formula, system, functional, Ru-F distance (breaking bond) [Å], Ru-F Mayer bond order (breaking bond), Zn-C distance (breaking bond) [Å], Zn-C Mayer bond order (breaking bond), Ru-C distance (forming bond) [Å], Ru-C Mayer bond order (forming bond)
transition state for gas-phase ligand exchange between RuOF₄ and Zn(C₂H₅)₂ to give RuO(C₂H₅)F₃ and Zn(C₂H₅)F, on the singlet surface, ωB97X-V, 1.87, 0.72, 2.02, 0.77, 2.85, 0.27